{"compound": "ZrTiGe2O8", "space_group": "Immm", "method": "DD-r2SCANH", "theoretical E_gap [eV]": 3.85}
{"compound": "VRh3Ga2", "space_group": "P4/mmm", "method": "hybrid DFT (HSE06)", "theoretical E_gap [eV]": 0.00}
{"compound": "MgZn2S2Se", "space_group": "Imm2", "method": "M11", "theoretical E_gap [eV]": 8.03}
{"compound": "monoclinic arsenic tritelluride", "method": "SCAN+rVV10", "theoretical E_gap [eV]": 0.48, "observed": "band gap = 1.0 eV (298 K)"}
{"compound": "rock salt magnesium selenide", "space_group": "Fm-3m", "system": "uniaxial strain ε = -1% along [111]", "method": "DFT (LDA)", "theoretical E_gap [eV]": 1.72, "observed": "unstrained MgSe (zinc blende, F-43m): band gap = 4.05 eV (300 K)"}
{"compound": "La3TaO7", "space_group": "C222_1", "method": "DFT (PBEsol)", "theoretical E_gap [eV]": 3.63, "observed": "La3TaO7 (orthorhombic weberite, Cmcm): band gap = 4.6 eV"}
{"compound": "ZrTiMo2N2", "space_group": "Pm", "method": "hybrid DFT (HSE06)", "theoretical E_gap [eV]": 0.00}
{"compound": "CsRhSe2", "space_group": "P-3m1", "method": "DFT (LDA)", "theoretical E_gap [eV]": 0.72}
{"compound": "Mg2CdZnTe4", "space_group": "Pmm2", "system": "+3.38% [010]/[100] shear strain", "method": "evGW0@r2SCAN", "theoretical E_gap [eV]": 2.80}
{"compound": "antiperovskite Lu3AlC", "method": "AM05", "theoretical E_gap [eV]": 0.00}
{"compound": "Nb2IrPt5", "space_group": "I4/mmm", "system": "-1% uniaxial strain along [100]", "method": "DFT (LDA)", "theoretical E_gap [eV]": 0.00}
{"compound": "tetragonal LaOF", "space_group": "P4/nmm", "method": "r2SCAN+D3(BJ)", "theoretical E_gap [eV]": 5.06}
{"compound": "SnPbAuI7", "space_group": "P1", "method": "hybrid DFT (HSE06)", "theoretical E_gap [eV]": 1.38}
{"compound": "NaCuC2", "space_group": "P4/mmm", "system": "+0.5% uniaxial strain along [100]", "method": "DD-r2SCANH", "theoretical E_gap [eV]": 2.59}
{"compound": "TiSnPtTe6", "space_group": "P3m1", "method": "HSE06+D3(BJ)", "theoretical E_gap [eV]": 0.00}
{"compound": "ordered Mg0.5Zn0.5S", "space_group": "I-42d", "system": "uniaxial strain ε = +1% along [110]", "method": "DFT (LDA)", "theoretical E_gap [eV]": 2.45}
{"compound": "GaAlB2As4", "space_group": "Cm", "system": "on the lattice of GaAlB2P4", "method": "hybrid DFT (HSE06)", "theoretical E_gap [eV]": 0.93}
{"compound": "NaGeSb", "space_group": "R3m", "method": "PBE0", "theoretical E_gap [eV]": 0.93}
{"compound": "PtSnSe4", "space_group": "C2/m", "method": "HSE06+D3(BJ)", "theoretical E_gap [eV]": 0.38}
{"compound": "BeCd3Te3S", "space_group": "Cm", "method": "B3LYP", "theoretical E_gap [eV]": 2.14}
{"compound": "RbCdTlCl6", "space_group": "P312", "method": "DSH", "theoretical E_gap [eV]": 5.73}
{"compound": "AlGeO3", "space_group": "P-31m", "method": "DD-PBE0+SOC", "theoretical E_gap [eV]": 6.25}
{"compound": "Ca4H6BrCl", "space_group": "C2/m", "system": "+0.75% isotropic strain within the (010) plane", "method": "DD-RSH-CAM", "theoretical E_gap [eV]": 3.43}
{"compound": "Pt3RhCu2Al6", "space_group": "I4mm", "system": "-1% isotropic strain within the (001) plane", "method": "DFT (r2SCAN)", "theoretical E_gap [eV]": 0.00}
{"compound": "MoPtAl2", "space_group": "P4/mmm", "method": "DFT (r2SCAN)", "theoretical E_gap [eV]": 0.00}
{"compound": "Zn2Sn2As3Sb", "space_group": "C2", "system": "-0.8% isotropic strain within the (001) plane", "method": "mBJ", "theoretical E_gap [eV]": 0.53}
{"compound": "TiNbAl4", "space_group": "F-43m", "method": "TM", "theoretical E_gap [eV]": 0.00}
{"compound": "moganite (silica)", "system": "+1% isotropic strain within the (010) plane", "method": "hybrid DFT (HSE06)", "theoretical E_gap [eV]": 7.69, "observed": "unstrained SiO2 (amorphous): band gap = 8.9 eV (approximate)"}
{"compound": "NbRuSi", "space_group": "P-6m2", "system": "+3% (10-10) biaxial strain, out-of-plane dimension fixed", "method": "LDA (VWN)", "theoretical E_gap [eV]": 0.00, "observed": "unstrained NbRuSi (TiFeSi type, oI36, Ima2): band gap = 0 eV (a metal, no gap)"}
{"compound": "MgInAlTe4", "space_group": "I-4", "method": "DD-RSH-CAM", "theoretical E_gap [eV]": 2.60}
{"compound": "NaIrTe2", "space_group": "P6_3/mmc", "system": "-0.75% isotropic strain within the (0001) plane", "method": "GLLB-SC", "theoretical E_gap [eV]": 0.98}
{"compound": "aluminum monoselenide", "space_group": "Immm", "method": "HISS", "theoretical E_gap [eV]": 0.00}